We ran transition-state theory on r2SCAN+rVV10 (no better than guessing on published processes) on the initial uptake of tricarbonyl(trimethylenemethane)ruthenium after the inhibitor iodoethane (100 Pa; a layer with a one-molecule gap in each cell wherever it stays) on clean Ru(0001) vs. SiOCH modelled as methylated a-SiO₂ with 2.8 Si-CH₃/nm² and 1.4 OH/nm² (precursor pressure at the surface 10 Pa) (remark: this method missed its lab check on sticking probabilities; first steps on ideal surfaces, not a film's selectivity; one patch of a glass that a learned potential made; the limits are for a further step that takes 1 s or no time; the slab may have a lower form; this approach missed its lab check on selectivity; uptake on Ru(0001) may be too high; uptake on SiOCH may be too low) and found that its log10 uptake-rate ratio, Ru(0001) over SiOCH, at 250 °C (lower bound) is 9.7, its log10 uptake-rate ratio, Ru(0001) over SiOCH, at 350 °C (lower bound) is 8.9, its orders of magnitude by which uptake on Ru(0001) is faster than on SiOCH at 250 °C, upper limit is 11.1 and its orders of magnitude by which uptake on Ru(0001) is faster than on SiOCH at 350 °C, upper limit is 12.2.